First-principles data

Compound  Symmetry  Functional  Result
K2Cd(CN)4  Fd-3m  r2SCAN0  isotropic shear modulus 3.24 GPa; isotropic Young's modulus 9.13 GPa; isotropic Poisson's ratio 0.410; elastic constant C11 22.4 GPa; elastic constant C12 14.2 GPa; elastic constant C13 14.2 GPa
B4Mn  P21/c  PBE  net magnetic moment 0.00 μB/atom